Computed values

formula	symmetry	theory	remark	ΔH_mix relative to ZrAu₂CuZn₂ (P3̄m1) and HfAu₂CuZn₂ (P3̄m1) [meV per atom]
Zn₄Cu₂Au₄ZrHf	#12	HSEsol	doubtful: the cell and its end members may not have kept one structure	0.337